Computed values

corundum (aluminum(III) oxide), silicon–silicon complex (Si_{Al}–Si_{Al}), in its lowest form at each charge
functional: DD-r2SCAN
remark: the pair may not be bound; not checked against measurements
lowest principal value of the elastic dipole tensor for q = +2, EF = E_VBM (positive = expansive): -14.1 eV
second-largest principal value of the elastic dipole tensor Pij at q = +2 with the Fermi level at the valence band edge (positive sign for expansion): -13.8 eV
largest elastic dipole eigenvalue at charge +2, Fermi energy at the valence-band maximum (positive if the lattice expands): 3.9 eV

pristine (101) facet of anatase TiO2, C atom (bonded to 3 H and N; one of 2 alike) of intact adsorbed SiMe3(NMe2), coverage 0.86 per nm²
functional: r2SCAN+rVV10
length of the shortest carbon–hydrogen bond: 1.09 Å
longest C–H bond: 1.10 Å
d_C-N: 1.49 Å
Δz above the uppermost heavy atom of the adsorbate-free surface: 2.0 Å

pristine β-Si3N4(0001), C atom (bonded to O and Co, and to N of the surface; one of 2 alike) of intact adsorbed dicobalt hexacarbonyl tert-butylacetylene, coverage 0.67 per nm²
functional: r2SCAN ΔSCF on r2SCAN+rVV10 geometries
remark: its lab check passed, but had no case like this; the surface is metastable, as it has a lower form; partly dissociated, with a bond stretched by over 18%; at best metastable, as a reacted form is lower; a bond of the surface opens; less sure, as electrons probably drifted into a level that the hole pulls down
C 1s core-level binding energy (CLBE, from the surface's pre-adsorption vacuum level, aligned to one measured peak): 292.13 eV

Si₂Ge≡Si• defect at the SiO2/Si0.75Ge0.25(110) interface, Si0.75Ge0.25 pseudomorphic to Si, 0.8 Å into the Si0.75Ge0.25 from interface 2, total charge +1, reaction: Si-H + H in a bond of the channel → bare Si + H2
functional: r2SCAN
remark: one path at one site in one model; the reactants have a lower arrangement; the same calculation in HSE06 missed its lab check
initial-state energy relative to an isolated neutral dangling bond, gas-phase H2 and a hole at the valence-band maximum of Si0.75Ge0.25: 0.34 eV

4H-carborundum, carbon–magnesium complex (C_{Si}–Mg_{Si}), 4H polytype, charge +1, spin 3/2, on the hexagonal site of Si and the quasi-cubic site of Si, about Cs symmetry
functional: PBEsol on HSE06 geometries
remark: such values missed their lab check; not corrected for spin contamination; values under 150 MHz may be the supercell's
spin-spin dipolar zero-field splitting parameter D: 479 MHz
unsigned ZFS E value (electron spin dipolar term only): 42 MHz

amorphous Al2O3 on amorphous InGaZn4O7, Al atom (bonded to 5 O at 1.80 to 1.92 Å; 2.3 Å from the defect's centre; 2.1 Å into the amorphous Al2O3 from the interface) at an O vacancy with added F (charge +1; 2.1 Å into the amorphous Al2O3 from the interface) in a stack
functional: PBEsol ΔSCF on HSE06 geometries
remark: atoms' shifts narrowly missed their lab check; one small model of the interface; the frozen core made Al's shifts 12% off in test molecules
Al 2p core-level shift with respect to the mean binding energy in the interior of a-Al2O3 without the defect: 0.09 eV
initial-state (IS) core-level shift ΔEIS of Al 2p, with the mean binding energy inside the defect-free amorphous Al2O3 taken as zero: 0.20 eV
Al 2p final-state shift, referenced to the mean peak position in the interior of the pristine amorphous Al2O3: -0.11 eV

the reaction Hf(HN(CH3)2)(N(CH3)2)2Cp(NH)* → Hf(N(CH3)2)2Cp(NH)* + HN(CH3)2* on Hf/N-terminated HfN(100)
functional: RPBE//rev-vdW-DF2
remark: this method puts whole depositions too far uphill
ΔE_rxn (species adsorbed separately): -0.72 eV

alpha-quartz silicon(IV) oxide [P3221, trigonal], germanium–fluorine complex (Ge_{Si}–F_{i}), in its lowest form at each charge
functional: HSE06
remark: the supercell may bias an open shell's anisotropy; not checked against measurements
ΔEf (q = 0) at a hydrostatic volume change ΔV/V0 = -1.5%: 47 meV
ΔEf (q = 0) at a hydrostatic volume change ΔV/V0 = +1.5%: -44 meV
strain-induced shift in formation energy under -2% in-plane biaxial strain on (001), charge state q = 0: 65 meV
strain-induced shift in formation energy under +2% in-plane biaxial strain on (001), charge state q = 0: -51 meV
formation enthalpy change of the defect in charge state 0 with uniaxial loading along [100] to -1% strain, preferred orientation: 14 meV
formation enthalpy change of the defect in charge state 0 with uniaxial loading along [100] to +1% strain, preferred orientation: -23 meV

GaN (gallium mononitride), manganese–beryllium complex (Mn_{Ga}–Be_{i}), charge +2, Cs symmetry, local vibrational mode: the 2nd highest of 7
functional: RPBE at r2SCAN's lattice
harmonic vibrational frequency: 820 cm-1

amorphous form of Ga2O3, O atom (bonded to 3 Ga; 2.91 Å from the defect) at an O vacancy (charge +2; the missing O was bonded to 3 Ga; nearest metals Ga at 1.8 Å, Ga at 2.1 Å, Ga at 2.4 Å, Ga at 2.8 Å and Ga at 3.3 Å)
functional: r2SCAN
remark: not checked against measurements; a learned potential made the glass; the structure isn't a minimum in HSE06; includes a lasting rearrangement of the glass; without the cell's charged background, about 0.2 eV higher per unit of positive charge; with the core hole its sign may differ
initial-state contribution to the O 1s binding energy shift from the average over O atoms in the defect-free film: -0.04 eV
initial-state contribution to the O 1s binding energy shift, referenced to the same atom with no defect present: -0.03 eV

adlayer of NiCp on Al-terminated Ni2Al3(10-11), 1.93 nm² cell
functional: r2SCAN+rVV10//rev-vdW-DF2
remark: not checked against measurements
adsorbate formation energy averaged over the layer, 0.5 nm⁻², with chemical potentials set by Ni(s), CH4(g) and H2(g): 4.10 eV
adsorbate formation energy averaged over the layer, 1.0 nm⁻², with chemical potentials set by Ni(s), CH4(g) and H2(g): 4.10 eV
adsorbate formation energy averaged over the layer, 1.6 nm⁻², with chemical potentials set by Ni(s), CH4(g) and H2(g): 4.12 eV
adsorbate formation energy averaged over the layer, 2.1 nm⁻², with chemical potentials set by Ni(s), CH4(g) and H2(g): 4.12 eV
adsorbate formation energy averaged over the layer, 2.6 nm⁻², with chemical potentials set by Ni(s), CH4(g) and H2(g): 4.30 eV
adsorbate formation energy averaged over the layer, 3.1 nm⁻², with chemical potentials set by Ni(s), CH4(g) and H2(g): 4.50 eV

conversion of adsorbed HCOOH to adsorbed COOH plus adsorbed hydrogen on Ru(10-15) covered beforehand by 2.2 TMM per nm², 1.35 nm² cell, tmm: trimethylenemethane
functional: harmonic transition-state theory on RPBE//rev-vdW-DF2
remark: the layer rearranges into a lower form than its reference; an adsorbed state may be short-lived; the layer has a lower arrangement that the search missed; the barrier may be too high, as the path starts above the reactants' lowest state; counts from the reactant's rearranged layer; the top may be too high, as its layer is in a higher form than the reactant's; the search may have missed a lower arrangement of the layer
200 °C forward rate constant, log10(k/s⁻¹): 8.7
300 °C forward rate constant, log10(k/s⁻¹): 9.5
400 °C forward rate constant, log10(k/s⁻¹): 10.0